InGaZnO4 [P2/m], W on In's site next to interstitial F, Ga and Zn ordered in rows, charge +2, on the In site with 6 O at 2.17 to 2.23 Å | DFT-r2SCAN (remark: such values missed their lab check) | initial-state O 1s core-level binding energy shift relative to the pristine crystal for an atom 0.9 Å from the defect center 1.47 eV | initial-state O 1s core-level binding energy shift relative to the pristine crystal for an atom 2.2 Å from the defect center 1.79 eV | initial-state O 1s core-level binding energy shift relative to the pristine crystal for an atom 2.4 Å from the defect center 1.54 eV | initial-state O 1s core-level binding energy shift relative to the pristine crystal for an atom 2.8 Å from the defect center 0.87 eV | initial-state O 1s core-level binding energy shift relative to the pristine crystal for an atom 2.9 Å from the defect center 1.06 eV | initial-state O 1s core-level binding energy shift relative to the pristine crystal for an atom 3.1 Å from the defect center 0.97 eV
α-quartz O₂Si [P3₂21], arsenic dopant on a silicon site (AsSi), defect charge of -1 | DFT-r2SCAN (remark: such values missed their lab check) | mean initial-state O 1s binding energy shift of 2 atoms at 1.8 Å from the defect centre, relative to the pristine crystal -1.44 eV | mean initial-state O 1s binding energy shift of 2 atoms at 1.9 Å from the defect centre, relative to the pristine crystal -2.48 eV | initial-state Si 2p core-level shift (CLS, binding-energy scale) from the perfect lattice for one atom in the shell 3.2 Å from the defect center, ranked 3rd of the shell's 3 site classes by decreasing value -1.60 eV | Si 2p BE shift vs. defect-free bulk in the initial-state approximation (single atom 3.2 Å from the defect centre, 2nd highest in value of 3 environments at this distance) -1.48 eV | initial-state Si 2p core-level binding energy shift relative to pristine bulk, averaged over 2 atoms at 3.2 Å from the defect center (highest value among 3 inequivalent site types at that distance) -1.02 eV | mean initial-state O 1s binding energy shift of 2 atoms at 3.4 Å from the defect centre, relative to the pristine crystal -0.66 eV
m-HfO₂, tin–nitrogen defect pair (Sn_Hf–Nᵢ), defect charge of +3 | DFT-r2SCAN (remark: such values missed their lab check) | initial-state O 1s core-level binding energy shift relative to the pristine crystal for an atom 2.3 Å from the defect center 0.49 eV | initial-state O 1s core-level binding energy shift relative to the pristine crystal for an atom 3.3 Å from the defect center 1.03 eV | initial-state O 1s core-level binding energy shift relative to the pristine crystal for an atom 3.4 Å from the defect center 1.00 eV | initial-state O 1s core-level binding energy shift relative to the pristine crystal for an atom 3.7 Å from the defect center 0.57 eV
HfO₄Zr [Pc], magnesium–hydrogen defect pair (Mg_Hf–Hᵢ), polar orthorhombic phase, alternating Hf/Zr (001) layers, charge state -1 | DFT-r2SCAN (remark: such values missed their lab check) | initial-state O 1s core-level binding energy shift relative to the pristine crystal for an atom 3.0 Å from the defect center -0.49 eV | initial-state O 1s core-level binding energy shift relative to the pristine crystal for an atom 3.1 Å from the defect center -0.04 eV | initial-state O 1s core-level binding energy shift relative to the pristine crystal for an atom 3.3 Å from the defect center -0.11 eV | oxygen 1s initial-state core-level shift (CLS) in binding energy with respect to the pristine crystal, for the one atom with the lower value among 2 inequivalent types 3.7 Å from the center of the defect -0.14 eV | initial-state ΔEB(O 1s) w.r.t. perfect crystal (one atom at r = 3.7 Å from defect center, higher-valued of 2 site types at this r) -0.06 eV
cassiterite (O₂Sn), bismuth dopant on a tin site (BiSn), defect charge of +1 | DFT-r2SCAN (remark: such values missed their lab check) | mean initial-state O 1s binding energy shift of 6 atoms at 2.1 Å from the defect centre, relative to the pristine crystal 0.87 eV | mean initial-state O 1s binding energy shift of 4 atoms at 3.6 Å from the defect centre, relative to the pristine crystal 0.34 eV
β-Ga₂O₃ [C2/m], oxygen interstitial (Oᵢ), net charge 0, at the O lattice position having 3 Ga atoms 1.84 to 1.94 Å away | DFT-r2SCAN (remark: such values missed their lab check) | oxygen 1s initial-state core-level shift (CLS) in binding energy with respect to the pristine crystal, for the one atom with the lower value among 2 inequivalent types 3.0 Å from the center of the defect 0.07 eV | initial-state ΔEB(O 1s) w.r.t. perfect crystal (one atom at r = 3.0 Å from defect center, higher-valued of 2 site types at this r) 0.20 eV | oxygen 1s initial-state core-level shift (CLS) in binding energy with respect to the pristine crystal, for the one atom with the lower value among 2 inequivalent types 3.1 Å from the center of the defect -0.05 eV | initial-state ΔEB(O 1s) w.r.t. perfect crystal (one atom at r = 3.1 Å from defect center, higher-valued of 2 site types at this r) 0.16 eV | initial-state O 1s core-level binding energy shift relative to the pristine crystal for an atom 3.2 Å from the defect center 0.15 eV
alpha-Al2O3 [R-3c], C on O's site next to a vacancy of O, charge +2 | DFT-r2SCAN (remark: such values missed their lab check) | initial-state O 1s core-level binding energy shift relative to the pristine crystal for an atom 2.1 Å from the defect center 2.54 eV | initial-state O 1s core-level binding energy shift relative to the pristine crystal for an atom 2.3 Å from the defect center 1.12 eV | initial-state O 1s core-level binding energy shift relative to the pristine crystal for an atom 2.6 Å from the defect center 0.54 eV | initial-state O 1s core-level binding energy shift relative to the pristine crystal for an atom 3.0 Å from the defect center 1.12 eV | initial-state O 1s core-level binding energy shift relative to the pristine crystal for an atom 3.2 Å from the defect center 0.79 eV | oxygen 1s initial-state core-level shift (CLS) in binding energy with respect to the pristine crystal, for the one atom with the lower value among 2 inequivalent types 3.5 Å from the center of the defect 1.05 eV
wurtzite ZnO [P63mc], N on O's site next to interstitial Li, charge 0 | DFT-r2SCAN (remark: such values missed their lab check) | mean initial-state O 1s binding energy shift of 2 atoms at 2.4 Å from the defect centre, relative to the pristine crystal 0.06 eV | mean initial-state O 1s binding energy shift of 2 atoms at 2.8 Å from the defect centre, relative to the pristine crystal -0.01 eV | initial-state O 1s core-level binding energy shift relative to the pristine crystal for an atom 3.4 Å from the defect center -0.02 eV | initial-state O 1s core-level binding energy shift relative to the pristine crystal for an atom 3.5 Å from the defect center 0.15 eV | initial-state O 1s core-level binding energy shift relative to the pristine crystal for an atom 4.1 Å from the defect center -0.14 eV | mean initial-state O 1s binding energy shift of 2 atoms at 4.9 Å from the defect centre, relative to the pristine crystal 0.14 eV